Simulation summary

| Crystal | System | Method | Remark | Result |
|---|---|---|---|---|
| SiO<sub>2</sub> on polar 4H-SiC surfaces | C atom (bonded to 2 H at 1.08 to 1.10 Å and 2 Si at 1.95 to 1.98 Å; bonded to the added H; 0.7 Å into the amorphous SiO2 from the interface at the Si face (0001) of 4H-SiC) at interstitial H (charge +1; 1.1 Å into the amorphous SiO2 from the interface at the Si face (0001) of 4H-SiC) in a stack | HSE06 ΔSCF | atoms' shifts narrowly missed their lab check; one small model of the interface; includes this model's interface dipole | core-level C 1s binding-energy shift (relative to the mean line inside the 4H-SiC without the defect) 0.93 eV |
| NH<sub>2</sub>- and NH-covered beta-phase Si<sub>3</sub>N<sub>4</sub>(0001) (6.0 and 6.0 per nm², respectively) | C atom (in a molecule with no bond to the surface; bonded to 3 H and N; one of 8 alike) of intact adsorbed Sn(NMe2)4, surface concentration Γ = 0.67 nm⁻² | PBEsol ΔSCF on r²SCAN+rVV10 geometries | not checked against measurements | core-level C 1s binding-energy shift (relative to C bonded to 3 H and N in gaseous Sn(NMe2)4) -0.53 eV |
| Si(100)-(2×1), with one NH2 and one H on each dimer, and every NH2 on the same side of the row | C atom (in CHF2; bonded to H and 2 F, and to N of the surface) of reacted CF2 (turned into CHF2 (with H from the slab, on N)), coverage 0.85 per nm² | PBEsol ΔSCF on r²SCAN+rVV10 geometries | not checked against measurements; other products may be lower; less sure, as electrons probably drifted into a level that the hole pulls down | core-level C 1s binding-energy shift (relative to C bonded to 2 F in gaseous CF2) -3.83 eV |
| fluorinated (001) surface of monoclinic HfO<sub>2</sub> with a bridging F coverage of 7.6 nm⁻² | C atom (in C4F5; bonded to 2 C and F) of reacted hexafluorobutadiene (split into C4F5 (on Hf and O) and F (on Hf)), surface concentration Γ = 0.95 nm⁻² | PBEsol ΔSCF on r²SCAN+rVV10 geometries | not checked against measurements; one of several forms of this termination; the surface is metastable, as it has a lower form; other products may be lower | core-level C 1s binding-energy shift (relative to C bonded to 2 C and F in gaseous C4F6) -0.91 eV |
| (OH + H)/Ge(100)-(2×1) (one pair per dimer, all OH on one side of the row) | C atom (in C2H6Ga; bonded to 3 H and Ga; one of 2 alike) of the adsorbed product of the step O-H* + GaMe3 → O-GaMe2* + CH4, surface concentration Γ = 0.78 nm⁻² | r²SCAN ΔSCF on r²SCAN+rVV10 geometries | not checked against measurements; the product may have lower forms | core-level C 1s binding-energy shift (relative to C bonded to 3 H and Ga in gaseous GaMe3) -1.25 eV; initial-state part of the C 1s shift (relative to C bonded to 3 H and Ga in gaseous GaMe3) 0.01 eV; final-state (screening) part of the C 1s shift (relative to C bonded to 3 H and Ga in gaseous GaMe3) -1.26 eV |
| bare RuAl(110) surface | C atom (bonded to H, 2 C and Ru; C-C 1.42 to 1.43 Å, C-Ru 2.22 Å; one of 3 alike) of intact adsorbed Ru(EtCp)2, surface concentration Γ = 1.00 nm⁻² | RPBE ΔSCF on r²SCAN+rVV10 geometries | not checked against measurements; partly dissociated, with a bond stretched by over 18%; at best metastable, as a reacted form is lower; a charge-transfer final state, so the main line may lie higher | core-level C 1s binding-energy shift (relative to C bonded to H, 2 C and Ru in gaseous Ru(EtCp)2, a mean over 3 such atoms, after adding the adsorbate-free surface's work function) -0.35 eV |
| bare TiN(100) surface | C atom (in C4H12NSi; bonded to 2 H, N and C; one of 2 alike) of the adsorbed product of the step SiH2(NEt2)2 → SiH2(NEt2)* + NEt2*, surface concentration Γ = 0.86 nm⁻² | RPBE ΔSCF on r²SCAN+rVV10 geometries | not checked against measurements; the program warned about the relaxation's electronic state; the product may have lower forms; the hole is probably overscreened in this small cell | core-level C 1s binding-energy shift (relative to C bonded to 2 H, N and C in gaseous SiH2(NEt2)2, after adding the adsorbate-free surface's work function) -1.44 eV |
| α-cristobalite SiO2(101) with 4.9 single silanols per nm² | C atom (in a molecule with no bond to the surface; bonded to N and 3 C; one of 2 alike) of intact adsorbed W(NtBu)2(NMe2)2, coverage 0.61 per nm² | r²SCAN ΔSCF on r²SCAN+rVV10 geometries | not checked against measurements | core-level C 1s binding-energy shift (relative to C bonded to N and 3 C in gaseous W(NtBu)2(NMe2)2) 0.29 eV; initial-state part of the C 1s shift (relative to C bonded to N and 3 C in gaseous W(NtBu)2(NMe2)2) 0.82 eV; final-state (screening) part of the C 1s shift (relative to C bonded to N and 3 C in gaseous W(NtBu)2(NMe2)2) -0.53 eV |